Simulation summary

[HSE06-D3(BJ)//r²SCAN+rVV10] bulk crystalline Y2O3 (Ia-3), etch reaction 1/2 Y2O3(s) + 3 HCl(g) + 2 NH3(g) → YCl3(NH3)2(g) + 1.5 H2O(g) (remark: only r2SCAN+rVV10 has a lab check's verdict): overall energy of reaction per atom etched = -1.50 eV
[RPBE//r²SCAN+rVV10] α-cristobalite SiO2(101) slab with 4.9 single Si–OH groups per square nanometer of surface, reaction O-Ta(NMe2)4* → O-TaH(NMe2)3* + MeN=CH2 (β-hydride elimination; following O-H* + Ta(NMe2)5 → O-Ta(NMe2)4* + HNMe2; the grafted Ta is bonded to one O of the surface), 1.63 nm² cell (remark: not checked against measurements): ΔE_rxn (to separated products) = 1.19 eV, reaction energy at the most stable site found, to the separated products = 0.91 eV, surface reaction energy before desorption of the gaseous product = 1.70 eV, energy cost of releasing the product molecule from the surface into the gas phase = -0.51 eV
[r²SCAN on HSE06 geometries] hexagonal gallium nitride, nitrogen-iron pair (N_i–Fe_Ga), charge +2, spin 2, about C1 symmetry, nucleus: Fe with 5 N at 1.93 to 2.04 Å, part of the defect and with the most spin (remark: transition-metal guests' couplings missed their lab check; may be spin-contaminated; the orbital term is left out, and may be large): A_iso(⁵⁷Fe) = -5.88 MHz, anisotropic ⁵⁷Fe hyperfine coupling constant b (A∥ = a + 2b) = 2.56 MHz
[DFT-r2SCAN] AlTiN2 (I41/amd), single additional Sb atom, an ordered alloy, having taken the site of one N, which it pushed off: QTAIM atomic charge q(Sb) = -1.54 e, local magnetic moment on Sb = 0 Bohr magnetons, trace of the relaxation volume tensor = 35.4 Å3, d_min(Sb-Al) = 2.34 angstrom, d_min(Sb-Ti) = 2.38 angstrom, d_min(Sb-N) = 2.88 angstrom
[DFT-HSE06] paired Nb_W and C_Se substitutionals at adjacent sites in free-standing monolayer 2H-WSe2 (remark: such sites, shapes and spins missed their lab check): net spin magnetic moment (q = +1) = 0.0 Bohr magnetons, nearest-neighbour Nb–C distance in charge state +1 = 2.23 angstrom, atomic charge of Nb by Bader partitioning, total charge +1 = 1.59 e, nearest-neighbour C–W distance in charge state +1 = 1.97 angstrom, atomic charge of C by Bader partitioning, total charge +1 = -1.11 e, net spin magnetic moment (q = 0) = 1 Bohr magnetons
[HSE06 on r²SCAN geometries] indium zinc oxide (amorphous, 1 In per 3 Zn), O atom (bonded to 3 Zn; to 4 Zn without the defect; 1.65 Å from the defect) at interstitial H (charge +1; as a hydroxyl; nearest metals Zn at 2.4 Å, Zn at 2.5 Å, In at 2.6 Å, In at 2.9 Å and Zn at 2.9 Å) (remark: such values missed their lab check; a learned potential made the glass; includes a lasting rearrangement of the glass): nuclear quadrupole coupling constant C_Q of ¹⁷O = 3.85 MHz
[r²SCAN with HSE06 band edges] tetragonal hafnium oxide, iridium replacing hafnium, in the growth that favours it most, with chemical potentials relative to the elements of -0.66 eV for Ir and -9.07 eV for Hf (remark: an unsure finite-size correction; not checked against measurements): ΔE_f(q = +7) with the Fermi energy at the VBM = -8.29 eV
[PBEsol on r²SCAN+rVV10 geometries] unsupported 6-cation-layer (001) slab cleaved from ferroelectric o-ZrO2 (Pca21), polar axis c, bare, faces named by its polarization as cut (remark: not checked against measurements; the film left that phase as it relaxed, and what it became depends on the search): surface excess energy per unit area relative to the parent crystal, averaged over both sides = 1.373 J/m2, energy with respect to the bulk monoclinic (P21/c) phase = 433.6 meV per cation
[transition-state theory with Eckart tunneling on ωB97M-V//ωB97X-D3(BJ)] gas-phase ligand exchange Hf(N(CH3)2)3Cp + AlCl3 → Hf(N(CH3)2)3Cl + AlCpCl2 (remark: not checked against measurements; overstated, as the saddle lies below the reactants; the pair may be trapped as a complex): log10(k_∞/k_coll) at 100 °C = -1.4, log10(k_∞/k_coll) at 200 °C = -1.4, log10(k_∞/k_coll) at 300 °C = -2.4, log10(k_∞/k_coll) at 400 °C = -3.1
[RPBE ΔSCF on r²SCAN+rVV10 geometries] clean C54 TiSi2(001) surface, N atom (in C8H24N4Ta; bonded to 2 C and Ta; N-C 1.44 to 1.45 Å, N-Ta 2.03 Å) of reacted Ta(NMe2)5 (split into C8H24N4Ta (on Si and Ti) and C2H6N (on Ti)), coverage 0.64 per nm² (remark: not checked against measurements; the thin slab distorts; the surface is metastable, as it has a lower form; other products may be lower): core-level N 1s binding-energy shift (relative to N bonded to 2 C and Ta in gaseous Ta(NMe2)5, a mean over 5 such atoms, after adding the adsorbate-free surface's work function) = -1.10 eV
[DFT-HSE06] MgO (Fm-3m), Ga on Mg's site next to Ga on Mg's site, charge +1, spin 1/2, about C2v symmetry, nucleus: O with 1 Ga at 2.04 Å and 5 Mg at 2.11 to 2.19 Å, 4.74 Å from the atom with the most spin, mean of 2 alike (remark: this charge is never the stable one): oxygen-17 hyperfine interaction tensor eigenvalue closest to zero = -10.0 MHz, oxygen-17 hyperfine interaction tensor eigenvalue with the middle absolute value = -10.1 MHz, largest-magnitude principal value of the ¹⁷O hyperfine tensor = -11.5 MHz, core-polarization contribution to the ¹⁷O isotropic hyperfine coupling constant = 0.10 MHz
[DFT-HSE06] ordered Hf0.5Zr0.5O2 (Pc), tungsten-gallium pair (W_Hf–Ga_Hf), polar orthorhombic phase, Hf and Zr in alternate (001) planes, charge 0, spin 1/2, about C1 symmetry, nucleus: W with 7 O at 1.89 to 2.28 Å, part of the defect and with the most spin (remark: transition-metal guests' couplings missed their lab check; much of the isotropic part may be the PAW potential's error; the PAW potential made test molecules' isotropic parts too large; the orbital term is left out, and may be large; the isotropic part lacks core polarization; in a test radical the isotropic part was over 25% off the all-electron value): isotropic hyperfine parameter a for ¹⁸³W = -179 MHz
[optB88-vdW//rev-vdW-DF2] CH3OH adsorbed on Ru(0001) precovered with 1.3 dmpd per nm², 1.59 nm² cell, dmpd: 2,4-dimethylpentadienyl (remark: the same calculation in rev-vdW-DF2 missed its lab check on clean surfaces; the clean surface's cell may differ in width): ΔE_ads relative to the clean surface (positive = weaker adsorption) = 0.13 eV
[r²SCAN+rVV10] (0001) face of alpha-phase Al2O3, hydroxylated to 5.1 terminally bound and 5.1 bridge-bonded OH per nm², C atom (in C9H24HfN3; bonded to 3 H and N; one of 3 alike) of the adsorbed product of the step O-H* + Hf(NEtMe)4 → O-Hf(NEtMe)3* + HNEtMe, coverage 0.73 per nm² (remark: the product may have lower forms): smallest bonded C–H distance = 1.09 angstrom, max. C-H bond distance = 1.10 angstrom, C-N bond distance = 1.45 angstrom, height z (z = 0 at the top heavy atom of the adsorbate-free surface) = 2.8 angstrom
[r²SCAN+rVV10] amorphous phase of Sc2O3, one Kr atom, at one cell's bottleneck, in a ring of 4 Sc and 4 O atoms, centred 1.62 Å from the nearest atom of the undisturbed glass, closest contact Kr to O 2.41 Å, at the transition state (remark: a learned potential made the glass; bonds of the glass change; a lower path may be missing): ω_harm of the guest (highest mode, fixed host) = 230 cm^-1, 2nd highest harmonic frequency from the guest-only partial Hessian = 180 cm^-1
[r²SCAN with semicore states] amorphous Ga2O3, Ga atom (bonded to 6 O at 1.90 to 2.18 Å), defect-free, quenched sample 8 (remark: such values missed their lab check; a learned potential made the glass): C_Q(⁷¹Ga) = 18.8 MHz
[ωB97M-V/C-PCM//B3LYP-D4] hydrolytic cleavage of the germanium–oxygen bond of the GeO2 model compound Ge(OGeH3)2(OH)-OGeH3 by H2O in an aqueous medium, 3 further explicit waters, in pure water, an alternative to the lowest path found, associative path (remark: this method missed its lab check): activation free energy at 25 °C (largest rise from the reactants or any earlier minimum) = 66.5 kJ mol⁻¹
[harmonic transition-state theory on rev-vdW-DF2] reaction Cu(hfac)(vtms)* → Cu(hfac)* + vtms* on Al-terminated θ-CuAl2(001) precovered with 13.7 H per nm², 1.83 nm² cell, hfac: hexafluoroacetylacetonate, vtms: vinyltrimethylsilane, SiC5H12 (remark: this method missed its lab check on clean surfaces' barriers; the surface itself rearranges; the layer rearranges into a higher form than its reference, and a lower one may exist; it may split as it lands; the barrier may be far too high, as the path may not begin at the reactant's lowest pose; the saddle has no imaginary mode on a rigid slab; may include a further rebuilding of the surface; may be too fast, as any rise to the separated fragments isn't counted; further bonds break past the saddle): 200 °C forward rate constant, log10(k/s⁻¹) = -1.3, 300 °C forward rate constant, log10(k/s⁻¹) = 1.2, 400 °C forward rate constant, log10(k/s⁻¹) = 2.9
[r²SCAN+rVV10 with HSE06 band edges + a hydrogenic model with r²SCAN's band mass] rock-salt PbSe (Fm-3m), interstitial Na (remark: a lower state may be missing; spin-orbit coupling matters here, and is left out; this method missed its lab check): (+/0) level relative to the valence band maximum = 0.72 eV, (+/0) level's depth below the conduction band minimum = 0.00 eV
[HSE06-D3(BJ)//r²SCAN+rVV10] fluorinated rutile GeO2(110), with 5.6 terminal F and 5.6 bridging F per nm², etch step *GeF2 + *O + HF(g) + HF(g) → *GeF2-F + *O-H + HF(g) (HF splitting its H-F bond over GeF2 and O, with a second HF as the proton's relay), at a site with one Ge that starts bonded to O at 1.84, O at 1.84, O at 1.86, O at 1.86, F at 1.92 and F at 1.92 Å, 1.07 nm² cell (remark: sensitive to the slab's thickness): calculated gap between the highest occupied and lowest unoccupied levels of the thin slab before reaction, including surface states = 4.05 eV, vacuum-aligned HOMO level of the starting slab = -10.79 eV, slab LUMO energy vs. vacuum before the reaction step = -6.74 eV, calculated thin-slab band gap including surface states at the transition state = 4.11 eV
[r²SCAN+rVV10] bare RuAl (110) substrate, C atom (bonded to 2 H and 2 C; one of 2 alike) of intact adsorbed (benzene)(1,3-cyclohexadiene)ruthenium, coverage 1.00 per nm² (remark: partly dissociated, with a bond stretched by over 18%; at best metastable, as a reacted form is lower): height z (z = 0 at the top heavy atom of the adsorbate-free surface) = 3.1 angstrom
[PW6B95-D3(BJ)//ωB97X-D3(BJ)] association complex formed by Mo(CH3)3F3 and Al(CH3)3 in the gas phase before they exchange ligands to yield Mo(CH3)4F2 and Al(CH3)2F, singlet (remark: not checked against measurements): enthalpy relative to the separated reactants at 298 K = -67.8 kJ mol⁻¹
[DD-r²SCAN] Si2N2O (Cmc21), C on N's site next to a vacancy of O, in its lowest form at each charge (remark: the supercell may bias an open shell's anisotropy; not checked against measurements): P_min (q = 0), lowest principal value of the elastic dipole tensor P_ij (P > 0 for expansion) = -15.5 eV, median of the three elastic dipole tensor eigenvalues for the defect with charge 0 (positive when the crystal tends to expand) = -1.3 eV, highest principal component of the elastic dipole tensor, P_max (charge state 0, positive for expansion of the host) = 3.3 eV
[r²SCAN on r²SCAN+rVV10 geometries] pristine iridium (111) substrate, C atom (bonded to H and 2 C; one of 2 alike) of intact adsorbed (1,5-cyclooctadiene)(ethylcyclopentadienyl)iridium, coverage 0.63 per nm² (remark: partly dissociated, with a bond stretched by over 18%): Bader charge on C in the ground state = -0.02 e, range of initial-state C 1s core-level shifts among like atoms (max − min) = 0.20 eV
[r²SCAN ΔSCF on r²SCAN+rVV10 geometries] surface-hydroxylated bixbyite-structured In2O3(111) bearing 3.4 bridge-bonded OH per nm², C atom (in C2H3O2; bonded to 2 O and C) of the adsorbed product of the step OH* + AcOH → OAc* + H2O, coverage 0.56 per nm² (remark: the product may have lower forms; less sure, as electrons probably drifted into a level that the hole pulls down): binding energy E_b of the carbon 1s level with respect to the vacuum level of the surface without adsorbates (calibrated to one measured line) = 293.00 eV
[r²SCAN on HSE06 geometries] zinc-blende gallium arsenide, iron interstitial defect, charge +1, spin 3/2, about C3v symmetry, nucleus: As with 4 Ga at 2.47 to 2.53 Å and 1 Fe at 2.78 Å, 2.78 Å from the atom with the most spin, mean of 3 alike (remark: the isotropic part lacks core polarization; in a test radical the isotropic part was over 25% off the all-electron value): ⁷⁵As isotropic hyperfine coupling constant a_iso = 32.3 MHz, ⁷⁵As anisotropic hyperfine constant b (A∥ = a + 2b) = 1.87 MHz
[r²SCAN+rVV10 with HSE06 band edges] stibnite antimony trisulfide (Pnma), magnesium replacing antimony, on the 4c site with 6 S neighbours at a mean 2.84 Å, in the growth that favours it most, with chemical potentials relative to the elements of -3.38 eV for Mg and -0.77 eV for Sb (remark: not checked against measurements): ΔE_f(q = +1) with the Fermi energy at the VBM = 0.43 eV, ΔE_f(q = -1) with the Fermi energy at the VBM = 1.42 eV, formation energy ΔE_f with the Fermi level at the center of the bandgap = 0.51 eV
[r²SCAN+rVV10] Si(100)-(2×1), with one OH and one H on each dimer, and every OH on the same side of the row, F atom (in F2S, which has no bond to the surface; bonded to S; one of 2 alike) of reacted SF4 (split into F2S (with no bond to the surface) and 2 × F (on Si)), coverage 0.85 per nm² (remark: the surface is metastable, as it has a lower form; other products may be lower): F-S bond distance = 1.60 angstrom, height z (z = 0 at the top heavy atom of the adsorbate-free surface) = 3.3 angstrom
[DFT-r2SCAN] indium gallium oxide (amorphous, 3 In per 1 Ga), O atom (bonded to 4 In; 2.85 Å from the defect) at interstitial H (charge -1; as H on metal; nearest metals In at 1.8 Å, Ga at 2.1 Å, In at 2.7 Å, In at 2.9 Å and In at 3.3 Å) (remark: not checked against measurements; a learned potential made the glass; usually not the lowest form at this charge; without the cell's charged background, about 0.2 eV higher per unit of positive charge; with the core hole its sign may differ): initial-state contribution to the O 1s binding energy shift from the average over O atoms in the defect-free film = 0.26 eV, initial-state contribution to the O 1s binding energy shift, referenced to the same atom with no defect present = -0.04 eV
[DFT-r2SCAN] amorphous In-Ga oxide (In:Ga = 1:5), Ga atom (bonded to 5 O; 3.45 Å from the defect) at an O vacancy (charge +2; the missing O was bonded to 3 Ga; nearest metals Ga at 2.1 Å, Ga at 2.5 Å, Ga at 2.8 Å, Ga at 3.1 Å and Ga at 3.2 Å) (remark: such values missed their lab check; a learned potential made the glass): C_Q(⁷¹Ga) = 24.9 MHz, EFG tensor asymmetry = 0.16
[RPBE//rev-vdW-DF2] reaction Al(iPr-amd)(C2H5)2* → Al(iPr-amd)(C2H5)* + C2H5* on Al-terminated NiAl(100), iPr-amd: N,N'-diisopropylacetamidinate: transition-state level on the energy profile, with the gas-phase reactant as zero = 0.82 eV
[r²SCAN+rVV10] initially bare Rh(100), after adsorbing 13.9 H per nm², 1.15 nm² cell (remark: its electronic state is in doubt; r2SCAN+rVV10's magnetism here may be an artefact): Q_Bader (mean, before modification) of surface Rh that ends up bonded to 2 added H = -0.04 e, mean Bader charge of surface Rh bonded to 2 added H, after modification = 0.13 e, mean d(Rh–Rh) of intact back bonds, pre-modification, surface Rh receiving 2 added H = 2.650 angstrom, mean d(Rh–Rh) of intact back bonds, post-modification, surface Rh with 2 added H = 2.663 angstrom